DFT results

| Crystal | System | Theory | Work function [eV] |
|---|---|---|---|
| Mn2Ge | (10-10) film, about 14 Å thick, with Ti for the outermost Mn | PBEsol | 3.89 |